Calculated properties

Within r2SCAN+rVV10, a loss peak (mostly the O-H stretch of weakly hydrogen-bonded OH bonded to Si; the lower in wavenumber of 2 such) in the infrared difference spectrum (after less before, reacting groups only, field normal to the surface, 20 cm-1 line width) of the step O-H* + Ir(EtCp)(cod) → O-Ir(cod)* + EtCpH (cod = 1,5-cyclooctadiene) on alpha-cristobalite SiO2 (101) surface carrying 4.9 × 10¹⁴ single silanols/cm² (cell area 1.6 nm²) (remark: such values missed their lab check in r2SCAN+rVV10; the product may have lower forms) is found to have a harmonic wavenumber of 3697 1/cm.
Within r2SCAN+rVV10, the band of the umbrella of CH3 bonded to Al (2 modes per cell) at the reacting site after the step O-H* + AlMe3 → O-AlMe2* + CH4 on amorphous InGaZnO4 with 6.9 OH per nm² (1.2 nm² cell) (remark: such values missed their lab check in r2SCAN+rVV10; one small patch, and a learned potential made the glass; the product may have lower forms) is found to have a harmonic vibrational frequency (intensity-weighted average) of 1190 1/cm and a harmonic wavenumber with deuterium substituted for hydrogen of 937 1/cm.
The band of the bend of SiH bonded to three Si (the higher in wavenumber of 2 such; one mode per cell) beside the reacting site before the step SiH3CH3(g) → SiH2CH3* + H* (at two bonded surface atoms (bare Si and bare Si)) on otherwise hydrogen-terminated Si(110) surface (cell area 1.3 nm²) was studied in r2SCAN+rVV10, where its harmonic wavenumber equals 648 1/cm and its harmonic wavenumber with deuterium substituted for hydrogen equals 484 1/cm.
Within r2SCAN+rVV10, the band of the symmetric Mo-C stretch of C bonded to three Mo and O (one mode per cell) at the reacting site after the step Ru(dmbd)(CO)3 → Ru(dmbd)(CO)2* + CO* (dmbd = 2,3-dimethylbutadiene) on Mo(110) with no preadsorbed species (cell area 1.1 nm²) (remark: such values missed their lab check in r2SCAN+rVV10; the product may have lower forms) is found to have a harmonic wavenumber of 533 1/cm and a harmonic wavenumber with deuterium substituted for hydrogen of 533 1/cm.
The band of the antisymmetric N-H stretch of NH2 bonded to Si (the lower in wavenumber of 2 such; one mode per cell) at the reacting site after the step N-H* + SiMe3(NMe2) → N-SiMe3* + HNMe2 on amorphous Si3N4 with 4.3 NH2/nm² and 4.3 NH/nm² (cell area 1.2 nm²) was studied in rev-vdW-DF2 (remark: such values missed their lab check in r2SCAN+rVV10; one small patch, and a learned potential made the glass; the product may have lower forms), where its harmonic wavenumber equals 3443 1/cm.